r2SCAN+rVV10 gives Ag4Hf3S8 (P4332) a mass density of 6.48 g/cm³, a formation energy ΔEcp relative to the most competing phases of 36 meV/atom and a cohesive energy Ec of 4.91 eV/atom.

DFT (r2SCAN) gives Co16B15 (Cm) (remark: the magnetic order is undecided) a maximum local magnetic moment of 0.83 μ_B, a magnetic polarization J of 0.00 T, a magnitude of the spin polarisation P at the Fermi energy of 0.00 % and an E(lowest non-FM order) − E(FM) of -6 meV per magnetic atom.

r2SCAN+rVV10 gives In (Cmce) a net magnetization of 0.0 μB/atom.

DFT (r2SCAN) predicts that O1 Te1 U1 (P4/nmm) has a net magnetization of 0.7 μB/atom.

DFT (r2SCAN) gives H4 Pd1 Rb2 (P4₂/mnm) a bulk modulus B0 of 14 GPa.

DFT (r2SCAN) gives Lu12V8C19 (R-3m) a mass density of 9.45 g/cm³, a formation energy ΔEcp relative to the most competing phases of 10 meV/atom, a cohesive energy Ec of 6.56 eV/atom and a DOS at the Fermi level of 0.30 per eV per atom.

r2SCAN+rVV10 predicts that Mg18GeSe6S13 (P1) has a net magnetization of 0.0 μB/atom.

r2SCAN+rVV10 gives the (1 2 0) surface plane of Bi2 Ru1 (Pnnm) a work function Φ of 4.2 eV.

DFT (r2SCAN) gives Mg2Cu3Ga (R-3m) a G-modulus of 63 GPa and an elastic modulus of 156 GPa.

DFT (PBEsol) gives Be1 F4 K2 (Pnma) a mass density of 2.68 g/cm³.

hybrid DFT (HSE06) gives chalcopyrite MgGeAs₂ a computed electronic band gap of 1.5 eV.

DFT (r2SCAN) gives Ti3B4C2 (R-3m) a formation energy from the elements of -0.6 eV/atom.

r2SCAN+rVV10 gives Bi15 F32 Na1 O8 (P1) a net magnetization of 0.0 μB/atom.

hybrid DFT (HSE06) predicts that Al1 As1 Mg1 Te1 (Pna2₁) has a volume per atom of 28 Å^3/atom.

r2SCAN+rVV10 gives the (1 0 1) surface plane of Ag2 Cd1 Ge1 S4 (Pc) a surface energy per unit area of 0.5 J/m2.

HSEsol predicts that Cs7LiPt4Br8Cl16 (P-4m2) has a volume per atom of 31 Å^3/atom.

DFT (r2SCAN) gives the (112̄1) surface plane of C40 TaGe₂ (slab: large) a meta-GGA (r2SCAN) adsorption energy for *H of -0.36 eV.

r2SCAN+U gives ordered Na₀.₇₅Li₀.₂₅DyCu₆O₈ (Im3̄) a formation energy from the elements of -1.4 eV/atom.

r2SCAN0 gives Br1 F15 Pd7 Zn1 (P1) a formation energy from the elements of -1.7 eV/atom.

DFT (r2SCAN) gives a neutral manganese vacancy in Al3 Ga1 Mn1 (Imma) (in the manganese-rich limit) a defect formation enthalpy ΔHf of 1.4 eV.

DFT (r2SCAN) predicts that Sb4 Sr1 Zr3 (Fmmm) has a mass density of 6.52 g/cm³, a formation energy ΔEcp relative to the most competing phases of 75 meV/atom, a cohesive energy Ec of 4.47 eV/atom and a DOS at the Fermi level of 0.33 per eV per atom.

r2SCAN+rVV10 predicts that K₂BeC₆H₃ (P3̄c1) has a net magnetization of 0.0 μB/atom.

DFT (r2SCAN) gives a neutral Sc vacancy in Sc3CoSi2 (Pnma) a change in total cell magnetization due to one vacancy of 6.07 μ_B.

hybrid DFT (HSE06) gives Rb2 Sb2 Si1 (Ibam) a computed electronic band gap of 1.2 eV.